DFT results

Calculations on a P atom occupying a C lattice site in Hf₃CN₂ (P3̄m1) (substitution level 1/4) with BLYP yield a density of states within about 0.4 eV of the Fermi energy of 0.286 states/eV per atom. Calculations on the cesium rubidium oxide CsRbO (F4̄3m) with DFT-LDA (remark: doubtful: it includes the strain energy of another functional's geometry) yield an enthalpy of mixing ΔH_mix from the Fm3̄m end members Rb₂O and Cs₂O of 3.298 meV per atom. With MACE-MPA-0 (machine-learned potential), we obtain for Ni₄Hf₄SiGe₃ (P4̄3m) a volume of 16.6 Å³ per atom. With DFT-LDA, we obtain for a nanosheet of indium gallium telluride InGaTe₂ (remark: doubtful) an EA of 4.18 eV. Calculations on a neutral vacancy on the Zn sublattice in magnesium zinc oxide Mg₃ZnO₄ (R3̄m) (32-atom simulation cell, with respect to the elemental phases) with SevenNet-0 (machine-learned potential) yield a formation energy E_f of 4.75 eV. Calculations on the indium gallium zinc oxide (112̄0) surface (R3m) (8.4 Å slab) with PBE+D3 yield an ionization energy of 6.07 eV. Calculations on a neutral vacancy on the Al sublattice (6-fold site) in gallium aluminum oxide GaAlO₃ (Cm) (30-atom simulation cell, with respect to the elemental phases) with GGA-PBE yield a formation energy E_f of 11.92 eV. With r²SCAN, we obtain for a neutral vacancy on the Hf sublattice in MgHf intermetallic (R3̄m) (Hf-rich case, periodic cell with 32 atoms) a formation energy E_f of 2.10 eV. Calculations on a neutral vacancy on the Mo sublattice (next to 6 Se) in MoSSe (P6̄m2) (simulation box of 24 atoms) with rVV10 yield a theoretical HOMO-LUMO gap of 0.000 eV. Calculations on the (010) surface plane of zirconium titanium niobium nitride ZrTiNbN₃ (Imm2) (4.4 Å slab) with GGA-PBEsol yield a surface energy γ of 1.50 J/m^2. With GGA-PBE, we obtain for KEuAu₂Al₂ intermetallic (Cm) (remark: doubtful) a density of states within about 0.2 eV of the Fermi energy of 0.706 states/eV per atom and a spin polarisation in the vicinity of the Fermi level of 42.48 %. With PET-OMat-S (machine-learned potential), we obtain for a Ge atom occupying an Al lattice site (site 1 of 2) in scandium indium aluminum sulfide ScInAl₂S₆ (R3) (substitution level 1/8) a substitution energy E_sub of 2.38 eV. Calculations on the (010) surface of Cd2SnO4 (Pbam) (5.0 Å film) with DFT-LDA yield an EA of 5.08 eV. With optB88-vdW, we obtain for a sheet of SnSO4 a theoretical band gap of 4.43 eV. With GGA-PBEsol, we obtain for a Bi atom occupying a Te lattice site in SnPbSeTe (R3m) (substitution level 1/7) (remark: doubtful: the cells may differ in a second way, such as a distortion that only some of them made, so their differences needn't come from the stated change) a unit-cell parameter c of 21.52 Å and a relative change in mean atomic volume of -0.666 %. Calculations on a slab model of the (0001) surface of elemental lead (t ≈ 12 Å, outermost Pb atoms replaced with Sn) with GGA-PBE yield a density of states within about 0.2 eV of the Fermi energy of 0.529 states/eV per atom.